Relaxed structures from a DFT study of MoOCl4 adsorbed on Mo(110) precovered with 10.7 CO per nm²

They can include metastable forms and reference structures, such as a clean host or a free molecule. Learned potentials proposed many of the starting structures, and made any amorphous part.

A slab (C12Cl4Mo65O13), relaxed in rev-vdW-DF2 with the first 32 atoms held:
94
Lattice="10.9074 0 0 -3.6358 10.2836 0 0 0 27.5" pbc="T T F"
Mo 0 0 6
Mo 2.727 0 6
Mo 5.454 0 6
Mo 8.181 0 6
Mo -0.909 2.571 6
Mo 1.818 2.571 6
Mo 4.545 2.571 6
Mo 7.272 2.571 6
Mo -1.818 5.142 6
Mo 0.909 5.142 6
Mo 3.636 5.142 6
Mo 6.363 5.142 6
Mo -2.727 7.713 6
Mo 0 7.713 6
Mo 2.727 7.713 6
Mo 5.454 7.713 6
Mo 0.909 1.285 8.226
Mo 3.636 1.285 8.226
Mo 6.363 1.285 8.226
Mo 9.089 1.285 8.226
Mo 0 3.856 8.226
Mo 2.727 3.856 8.226
Mo 5.454 3.856 8.226
Mo 8.181 3.856 8.226
Mo -0.909 6.427 8.226
Mo 1.818 6.427 8.226
Mo 4.545 6.427 8.226
Mo 7.272 6.427 8.226
Mo -1.818 8.998 8.226
Mo 0.909 8.998 8.226
Mo 3.636 8.998 8.226
Mo 6.363 8.998 8.226
Mo 2.725 0 10.45
Mo 8.173 0.007 10.448
Mo 1.832 2.576 10.445
Mo 4.555 2.586 10.427
Mo 9.079 5.146 10.445
Mo 6.352 5.162 10.432
Mo -2.724 7.716 10.447
Mo 2.706 7.704 10.447
Mo 5.435 7.706 10.43
Mo -0.884 2.551 10.479
Mo 7.308 2.586 10.459
Mo 0.897 5.122 10.473
Mo 3.636 5.141 10.463
Mo -0.007 7.713 10.458
Mo 1.82 10.281 10.451
Mo 7.257 10.276 10.477
Mo 8.209 3.83 12.577
Mo -0.064 3.87 12.607
Mo 6.36 9.016 12.609
Mo 3.639 1.236 12.658
Mo 0.954 1.302 12.67
Mo 6.371 1.259 12.662
Mo 2.745 3.794 12.747
Mo 5.469 3.825 12.672
Mo -0.928 6.409 12.702
Mo 1.834 6.428 12.692
Mo 4.563 6.444 12.692
Mo 7.256 6.431 12.655
Mo -1.834 8.995 12.748
Mo 0.897 8.992 12.701
Mo 3.65 9.006 12.685
Mo 9.091 1.34 12.846
C -3.307 10.057 14.041
C 6.546 3.308 14.315
C 3.946 3.352 14.398
C -0.061 5.833 14.438
C 2.7 5.89 14.444
C 8.111 5.955 14.437
C 4.615 8.569 14.402
C 6.66 0.568 14.539
C 5.444 5.94 14.454
C 1.587 8.39 14.517
C 3.753 0.613 14.591
Cl 1.046 2.919 14.571
C -1.289 8.391 14.609
O 9.254 1.457 14.81
O -3.484 10.17 15.307
O 6.915 3.246 15.425
O 4.962 8.494 15.516
O 4.055 3.256 15.561
O 0.128 5.649 15.574
O 2.857 5.751 15.592
O 5.588 5.794 15.6
O 8.279 5.762 15.573
O 6.702 0.43 15.69
O 3.758 0.463 15.739
O 1.748 8.269 15.662
O -1.197 8.247 15.753
Mo 10.132 1.236 16.419
Cl 9.553 3.301 17.117
Cl 1.211 1.379 17.543
Cl 8.93 0.04 17.835

A slab (C12Cl4Mo65O13), relaxed in rev-vdW-DF2 with the first 32 atoms held:
94
Lattice="10.9074 0 0 -3.6358 10.2836 0 0 0 27.5" pbc="T T F"
Mo 0 0 6
Mo 2.727 0 6
Mo 5.454 0 6
Mo 8.181 0 6
Mo -0.909 2.571 6
Mo 1.818 2.571 6
Mo 4.545 2.571 6
Mo 7.272 2.571 6
Mo -1.818 5.142 6
Mo 0.909 5.142 6
Mo 3.636 5.142 6
Mo 6.363 5.142 6
Mo -2.727 7.713 6
Mo 0 7.713 6
Mo 2.727 7.713 6
Mo 5.454 7.713 6
Mo 0.909 1.285 8.226
Mo 3.636 1.285 8.226
Mo 6.363 1.285 8.226
Mo 9.089 1.285 8.226
Mo 0 3.856 8.226
Mo 2.727 3.856 8.226
Mo 5.454 3.856 8.226
Mo 8.181 3.856 8.226
Mo -0.909 6.427 8.226
Mo 1.818 6.427 8.226
Mo 4.545 6.427 8.226
Mo 7.272 6.427 8.226
Mo -1.818 8.998 8.226
Mo 0.909 8.998 8.226
Mo 3.636 8.998 8.226
Mo 6.363 8.998 8.226
Mo 8.178 0.009 10.432
Mo 1.827 2.561 10.431
Mo 9.995 2.576 10.446
Mo 0.938 5.144 10.441
Mo 9.066 5.138 10.402
Mo -0.005 7.748 10.444
Mo 2.733 7.715 10.438
Mo 5.45 0.001 10.46
Mo 4.547 2.564 10.455
Mo 7.266 2.565 10.454
Mo 3.657 5.133 10.457
Mo 6.372 5.142 10.481
Mo 5.454 7.715 10.46
Mo 8.175 7.702 10.496
Mo -0.927 10.269 10.454
Mo 7.277 10.253 10.48
Mo -0.868 6.369 12.534
Mo 0.046 3.774 12.637
Mo 0.934 1.34 12.659
Mo 3.659 1.316 12.664
Mo 6.36 1.293 12.707
Mo 9.086 1.312 12.669
Mo 2.745 3.834 12.684
Mo 5.467 3.821 12.709
Mo 1.79 6.374 12.701
Mo 4.502 6.366 12.691
Mo 0.899 8.953 12.694
Mo 3.627 8.996 12.678
Mo 6.326 9.021 12.65
Mo 8.164 3.797 12.766
Mo 7.233 6.424 12.77
Mo -1.875 8.962 12.828
O 8.743 5.541 13.87
C 0.479 6.322 14.263
C 2.261 8.694 14.364
C 4.689 8.812 14.416
C 6.89 0.885 14.629
C 9.61 1.152 14.624
C 1.535 1.417 14.604
C 4.287 1.402 14.595
C -0.482 3.697 14.613
C 2.205 4.077 14.637
C 3.726 6.347 14.581
C 7.617 3.382 14.69
C 4.99 4.003 14.679
Cl -0.431 9.099 14.825
Cl 7.57 9.129 14.813
Mo -1.96 7.148 15.006
Cl 6.71 6.347 15.331
O 0.054 6.323 15.42
O 2.183 8.608 15.532
O 4.896 8.771 15.563
O 3.518 6.371 15.719
O 6.992 0.74 15.77
O 9.711 1.098 15.774
O 1.644 1.431 15.755
O 4.38 1.395 15.751
O 7.554 3.351 15.841
O -0.623 3.732 15.756
O 4.884 4.016 15.829
O 2.075 4.137 15.782
Cl -1.843 7.659 17.271

A slab (C12Cl4Mo65O13), relaxed in rev-vdW-DF2 with the first 32 atoms held:
94
Lattice="10.9074 0 0 -3.6358 10.2836 0 0 0 27.5" pbc="T T F"
Mo 0 0 6
Mo 2.727 0 6
Mo 5.454 0 6
Mo 8.181 0 6
Mo -0.909 2.571 6
Mo 1.818 2.571 6
Mo 4.545 2.571 6
Mo 7.272 2.571 6
Mo -1.818 5.142 6
Mo 0.909 5.142 6
Mo 3.636 5.142 6
Mo 6.363 5.142 6
Mo -2.727 7.713 6
Mo 0 7.713 6
Mo 2.727 7.713 6
Mo 5.454 7.713 6
Mo 0.909 1.285 8.226
Mo 3.636 1.285 8.226
Mo 6.363 1.285 8.226
Mo 9.089 1.285 8.226
Mo 0 3.856 8.226
Mo 2.727 3.856 8.226
Mo 5.454 3.856 8.226
Mo 8.181 3.856 8.226
Mo -0.909 6.427 8.226
Mo 1.818 6.427 8.226
Mo 4.545 6.427 8.226
Mo 7.272 6.427 8.226
Mo -1.818 8.998 8.226
Mo 0.909 8.998 8.226
Mo 3.636 8.998 8.226
Mo 6.363 8.998 8.226
Mo 2.725 -0.001 10.45
Mo 8.172 0.006 10.448
Mo 1.832 2.575 10.445
Mo 4.555 2.585 10.427
Mo 9.079 5.145 10.445
Mo 6.351 5.161 10.432
Mo -2.724 7.715 10.447
Mo 2.706 7.703 10.447
Mo 5.435 7.705 10.43
Mo -0.884 2.55 10.479
Mo 7.308 2.585 10.459
Mo 0.897 5.121 10.473
Mo 3.635 5.14 10.463
Mo -0.007 7.712 10.459
Mo 1.82 10.28 10.451
Mo 7.257 10.276 10.477
Mo 8.209 3.828 12.576
Mo -0.064 3.868 12.608
Mo 6.359 9.013 12.609
Mo 3.639 1.234 12.659
Mo 0.953 1.3 12.67
Mo 6.371 1.256 12.662
Mo 2.747 3.792 12.748
Mo 5.469 3.822 12.67
Mo -0.929 6.407 12.701
Mo 1.833 6.425 12.693
Mo 4.561 6.441 12.692
Mo 7.255 6.428 12.655
Mo -1.836 8.992 12.747
Mo 0.896 8.99 12.702
Mo 3.65 9.002 12.686
Mo 9.09 1.338 12.846
C -3.308 10.054 14.04
C 6.546 3.297 14.312
C 3.937 3.336 14.398
C -0.069 5.824 14.438
C 2.692 5.876 14.444
C 8.102 5.945 14.438
C 4.616 8.557 14.399
C 6.663 0.556 14.536
C 5.434 5.924 14.454
C 1.584 8.378 14.515
C 3.755 0.598 14.588
Cl 1.042 2.913 14.571
C -1.297 8.38 14.608
O 9.252 1.453 14.81
O -3.485 10.168 15.306
O 6.911 3.233 15.423
O 4.963 8.48 15.514
O 4.055 3.237 15.56
O 0.119 5.638 15.574
O 2.846 5.733 15.592
O 8.271 5.748 15.573
O 5.578 5.775 15.6
O 3.759 0.445 15.736
O 6.704 0.415 15.687
O 1.745 8.256 15.661
O -1.207 8.235 15.752
Mo 10.13 1.23 16.42
Cl 9.546 3.291 17.122
Cl 1.21 1.377 17.543
Cl 8.932 0.026 17.833

A slab (C12Cl4Mo65O13), relaxed in rev-vdW-DF2 with the first 32 atoms held:
94
Lattice="10.9074 0 0 -3.6358 10.2836 0 0 0 27.5" pbc="T T F"
Mo 0 0 6
Mo 2.727 0 6
Mo 5.454 0 6
Mo 8.181 0 6
Mo -0.909 2.571 6
Mo 1.818 2.571 6
Mo 4.545 2.571 6
Mo 7.272 2.571 6
Mo -1.818 5.142 6
Mo 0.909 5.142 6
Mo 3.636 5.142 6
Mo 6.363 5.142 6
Mo -2.727 7.713 6
Mo 0 7.713 6
Mo 2.727 7.713 6
Mo 5.454 7.713 6
Mo 0.909 1.285 8.226
Mo 3.636 1.285 8.226
Mo 6.363 1.285 8.226
Mo 9.089 1.285 8.226
Mo 0 3.856 8.226
Mo 2.727 3.856 8.226
Mo 5.454 3.856 8.226
Mo 8.181 3.856 8.226
Mo -0.909 6.427 8.226
Mo 1.818 6.427 8.226
Mo 4.545 6.427 8.226
Mo 7.272 6.427 8.226
Mo -1.818 8.998 8.226
Mo 0.909 8.998 8.226
Mo 3.636 8.998 8.226
Mo 6.363 8.998 8.226
Mo 5.464 0.001 10.433
Mo 8.189 0.007 10.45
Mo 1.828 2.566 10.441
Mo 4.551 2.563 10.448
Mo 7.29 2.562 10.44
Mo -1.819 5.141 10.423
Mo 6.363 5.114 10.422
Mo 2.715 7.706 10.43
Mo -0.903 2.571 10.465
Mo 0.902 5.142 10.458
Mo 3.639 5.151 10.452
Mo -2.723 7.716 10.483
Mo -0.01 7.716 10.466
Mo 5.429 7.729 10.458
Mo -0.91 10.272 10.458
Mo 7.277 10.26 10.498
Mo 7.184 6.444 12.519
Mo 5.416 3.777 12.643
Mo 4.544 6.45 12.646
Mo 0.927 8.99 12.648
Mo 3.659 8.978 12.64
Mo 0.932 1.22 12.683
Mo 3.641 1.216 12.685
Mo 6.36 1.238 12.693
Mo 9.078 1.247 12.684
Mo 0.007 3.772 12.696
Mo 2.709 3.803 12.684
Mo 8.137 3.82 12.745
Mo 1.843 6.442 12.693
Mo -0.875 6.421 12.766
Mo -1.776 8.979 12.836
Mo 6.378 9.021 12.772
O 8.461 5.62 13.892
C 4.377 3.74 14.429
C 7.077 3.536 14.492
C -0.932 3.738 14.521
C 1.725 3.829 14.483
C 2.74 6.341 14.51
C 5.747 1.161 14.63
C 0.367 1.336 14.627
C 3.062 1.348 14.62
C 8.517 1.253 14.637
C 0.085 6.316 14.561
C 1.098 8.869 14.68
C 3.724 8.952 14.675
Cl 5.744 6.205 14.833
Mo 7.899 7.36 14.803
Cl -1.564 9.068 15.282
Cl 6.395 9.081 15.265
O 6.963 3.557 15.648
O 1.595 3.838 15.639
O 4.284 3.761 15.591
O 2.966 6.296 15.649
O -1.158 3.757 15.656
O 0.221 6.247 15.713
O 5.642 1.141 15.781
O 8.405 1.241 15.787
O 0.263 1.39 15.777
O 2.966 1.397 15.771
O 1.153 8.815 15.829
O 3.711 8.934 15.825
Cl 8.179 6.512 16.948

A slab (C12Cl4Mo65O13), relaxed in rev-vdW-DF2 with the first 32 atoms held:
94
Lattice="10.9074 0 0 -3.6358 10.2836 0 0 0 27.5" pbc="T T F"
Mo 0 0 6
Mo 2.727 0 6
Mo 5.454 0 6
Mo 8.181 0 6
Mo -0.909 2.571 6
Mo 1.818 2.571 6
Mo 4.545 2.571 6
Mo 7.272 2.571 6
Mo -1.818 5.142 6
Mo 0.909 5.142 6
Mo 3.636 5.142 6
Mo 6.363 5.142 6
Mo -2.727 7.713 6
Mo 0 7.713 6
Mo 2.727 7.713 6
Mo 5.454 7.713 6
Mo 0.909 1.285 8.226
Mo 3.636 1.285 8.226
Mo 6.363 1.285 8.226
Mo 9.089 1.285 8.226
Mo 0 3.856 8.226
Mo 2.727 3.856 8.226
Mo 5.454 3.856 8.226
Mo 8.181 3.856 8.226
Mo -0.909 6.427 8.226
Mo 1.818 6.427 8.226
Mo 4.545 6.427 8.226
Mo 7.272 6.427 8.226
Mo -1.818 8.998 8.226
Mo 0.909 8.998 8.226
Mo 3.636 8.998 8.226
Mo 6.363 8.998 8.226
Mo 5.441 0.006 10.417
Mo 7.258 2.577 10.417
Mo 9.076 5.148 10.417
Mo -0.013 7.719 10.417
Mo 1.837 2.556 10.458
Mo 4.548 2.568 10.458
Mo 9.997 2.569 10.488
Mo 0.908 5.14 10.488
Mo 3.655 5.127 10.458
Mo 6.366 5.139 10.458
Mo -2.723 7.71 10.457
Mo 2.726 7.71 10.488
Mo 5.473 7.698 10.458
Mo -3.616 10.269 10.459
Mo -0.905 10.28 10.457
Mo 4.543 10.282 10.487
Mo 9.06 1.301 12.623
Mo -0.029 3.871 12.624
Mo 1.791 6.441 12.626
Mo 3.608 9.013 12.624
Mo 0.916 1.275 12.684
Mo 3.652 1.266 12.712
Mo 6.361 1.283 12.66
Mo 2.732 3.848 12.684
Mo 5.469 3.837 12.711
Mo 8.18 3.855 12.66
Mo -0.908 6.425 12.657
Mo 4.551 6.419 12.684
Mo 7.288 6.408 12.712
Mo -1.802 8.979 12.716
Mo 0.909 8.994 12.657
Mo 6.371 8.989 12.684
C -0.063 1.935 14.325
C 1.773 4.492 14.344
C 3.595 7.067 14.345
C 5.393 9.651 14.324
C 2.955 1.716 14.575
C 4.778 4.294 14.573
C 6.6 6.873 14.574
C -2.501 9.44 14.571
C 6.164 1.435 14.694
C 7.986 4.015 14.694
C -1.062 6.564 14.693
C 0.755 9.124 14.694
O -0.463 2.196 15.397
O 1.396 4.737 15.428
O 3.222 7.317 15.429
O 4.997 9.917 15.397
O 2.756 1.843 15.712
O 4.584 4.42 15.711
O 6.403 7.004 15.711
O -2.703 9.572 15.71
O 6.098 1.491 15.844
O 7.922 4.074 15.844
O -1.103 6.609 15.845
O 0.715 9.167 15.845
Cl 0.311 1.646 18.54
Cl 5.759 9.353 18.536
Cl -2.581 7.535 18.712
Cl -0.757 10.112 18.715
Mo -2.977 9.749 19.177
O -3.055 9.801 20.839

A slab (C12Cl4Mo65O13), relaxed in rev-vdW-DF2 with the first 32 atoms held:
94
Lattice="10.9074 0 0 -3.6358 10.2836 0 0 0 27.5" pbc="T T F"
Mo 0 0 6
Mo 2.727 0 6
Mo 5.454 0 6
Mo 8.181 0 6
Mo -0.909 2.571 6
Mo 1.818 2.571 6
Mo 4.545 2.571 6
Mo 7.272 2.571 6
Mo -1.818 5.142 6
Mo 0.909 5.142 6
Mo 3.636 5.142 6
Mo 6.363 5.142 6
Mo -2.727 7.713 6
Mo 0 7.713 6
Mo 2.727 7.713 6
Mo 5.454 7.713 6
Mo 0.909 1.285 8.226
Mo 3.636 1.285 8.226
Mo 6.363 1.285 8.226
Mo 9.089 1.285 8.226
Mo 0 3.856 8.226
Mo 2.727 3.856 8.226
Mo 5.454 3.856 8.226
Mo 8.181 3.856 8.226
Mo -0.909 6.427 8.226
Mo 1.818 6.427 8.226
Mo 4.545 6.427 8.226
Mo 7.272 6.427 8.226
Mo -1.818 8.998 8.226
Mo 0.909 8.998 8.226
Mo 3.636 8.998 8.226
Mo 6.363 8.998 8.226
Mo 8.184 0.005 10.421
Mo 4.55 2.572 10.449
Mo 9.089 5.13 10.431
Mo 2.703 7.732 10.416
Mo 5.439 7.725 10.441
Mo 5.446 0.004 10.456
Mo -0.9 2.563 10.453
Mo 1.818 2.572 10.455
Mo 7.269 2.567 10.453
Mo 6.385 5.143 10.473
Mo 0.901 5.155 10.457
Mo 3.642 5.159 10.461
Mo -2.713 7.71 10.454
Mo 0.003 7.717 10.465
Mo -3.629 10.263 10.462
Mo -0.916 10.27 10.475
Mo 4.492 6.465 12.534
Mo -1.006 6.406 12.637
Mo 7.163 6.421 12.617
Mo 6.38 9.004 12.594
Mo 0.963 1.274 12.699
Mo 3.692 1.293 12.706
Mo 6.411 1.285 12.696
Mo 9.143 1.28 12.676
Mo 2.786 3.842 12.684
Mo 8.255 3.809 12.74
Mo 0.912 8.953 12.716
Mo 3.637 8.988 12.659
Mo 5.508 3.844 12.769
Mo 0.084 3.871 12.752
Mo 1.774 6.388 12.771
Mo -1.806 8.996 12.766
O 8.456 5.565 13.912
C 0.259 5.694 14.172
C 7.277 0.694 14.439
C 10.004 0.736 14.426
C 2.143 8.492 14.352
C 4.592 8.458 14.351
C 4.572 0.818 14.465
C 1.807 0.859 14.482
C 6.368 3.087 14.456
C 9.075 3.131 14.458
C 0.882 3.307 14.52
C 3.604 3.314 14.459
Cl 5.661 5.695 14.504
C 2.678 5.865 14.499
Cl 7.522 8.308 14.75
Cl -0.471 8.642 14.927
Mo -1.524 6.627 15.297
O 0.167 5.712 15.5
O 4.838 8.289 15.479
O 2.207 8.416 15.525
O 7.453 0.551 15.581
O 10.165 0.561 15.568
O 4.744 0.7 15.612
O 1.973 0.763 15.633
O 6.504 3.047 15.617
O 9.21 3.126 15.619
O 3.767 3.235 15.612
O 2.947 5.792 15.626
O 1.035 3.22 15.669
Cl 8.07 5.946 17.017
